{"compound": "KBiTi2O6", "space_group": "P1", "observed": "K0.5Bi0.5TiO3 (alloy, tetragonal perovskite, P4mm): static permittivity 512 (ceramic, 298 K, at 100 kHz, unpoled, 2 mol% MnO2 added, 94.8% dense)", "method": "r2SCAN", "static dielectric constant ε_0": 72.9}
{"compound": "tetragonal Na2(ClO4)Cl", "space_group": "No. 129", "method": "r2SCAN", "static dielectric constant ε_0": 4.9}
{"compound": "hexagonal Cs3BaF5", "space_group": "No. 187", "method": "r2SCAN", "static dielectric constant ε_0": 10.8}
{"compound": "monoclinic UTi2TeO10", "space_group": "No. 15", "method": "r2SCAN", "static dielectric constant ε_0": 28.8}
{"compound": "monoclinic Cs2GeSe4", "space_group": "No. 12", "method": "r²SCAN+rVV10", "static dielectric constant ε_0": 6.8}
{"compound": "TeO2", "space_group": "P-421m", "observed": "TeO2 (P41212): static permittivity 23.4 (single crystal, 298 K)", "method": "r²SCAN+rVV10", "static dielectric constant ε_0": 15.6}
{"compound": "rhombohedral cesium dichlorobromide", "space_group": "No. 166", "method": "r²SCAN+rVV10", "static dielectric constant ε_0": 6.8}
{"compound": "beta-TaON", "space_group": "P21/c", "method": "r2SCAN", "static dielectric constant ε_0": 25.2}